PBE0-D3(BJ) on r2SCAN+rVV10 geometries run on non-crystalline HfO2, reaction Hf-O + HCl → Hf-Cl + H-O of one molecule with one Hf-O bond, lowest-lying among such bonds considered (remark: the same calculation in r2SCAN+rVV10 missed its lab check on reaction energies; a learned potential made the glass; the search is unsure in glasses with a metal; the attacked bond doesn't fully break) finished: reaction energy relative to the gas-phase molecule and the pristine glass (negative = exothermic) = -0.74 eV
RPBE//rev-vdW-DF2 run on SiF2CH3* decomposition to CH3* + SiF2* on an Si-terminated IrSi(011) slab with axes labelled so that b < a < c (remark: not checked against measurements) finished: reaction energy with each species adsorbed separately = -0.61 eV
RPBE//r2SCAN+rVV10 run on OH-terminated amorphous SiO2 (4.1 OH/nm²), reaction O-H* + (O)2InMe* → (O)3In* + CH4 (later ligand exchange; following O-H* + InMe3 → O-InMe2* + CH4 and then O-H* + O-InMe2* → (O)2InMe* + CH4; the grafted In is bonded to two O of the surface), 1.45 nm² supercell (remark: not checked against measurements; may be largely strain; one patch of a glass that a learned potential made) finished: overall reaction energy, products separated = 0.53 eV
optB88-vdW//rev-vdW-DF2 run on reaction TiCl4* + Al* → TiCl3* + AlCl* on Al-terminated Al3Ti(110) (remark: this method puts whole depositions too far uphill) finished: reaction energy with each species adsorbed separately = 0.12 eV
r2SCAN+rVV10//rev-vdW-DF2 run on elementary step Ti(CH3)Cl3* + * → TiCl3* + CH3* on Si-terminated TiSi2(111) in the C54 phase (remark: this method puts whole depositions too far uphill) finished: reaction energy with each species adsorbed separately = -0.34 eV
rev-vdW-DF2 run on the reaction Ta(N(CH3)2)5* → Ta(N(CH3)2)4* + N(CH3)2* on Al-terminated Al3Ta(110) (remark: this method puts whole depositions too far uphill) finished: reaction energy with each species adsorbed separately = -1.91 eV
rev-vdW-DF2 run on the reaction cyclo[C(CHCH)CHCHCHCHCH]* + O* → cyclo[C(CHC)CHCHCHCHCH]* + OH* on Ru(10-11) (remark: not checked against measurements) finished: reaction energy with each species adsorbed separately = 0.17 eV
optB88-vdW//rev-vdW-DF2 run on reaction of adsorbed SiF with adsorbed H to form adsorbed HF and adsorbed Si on Ni-terminated δ-Ni2Si(100) (unit cell with b < a < c) (remark: not checked against measurements; the surface itself rearranges) finished: reaction energy with each species adsorbed separately = 1.30 eV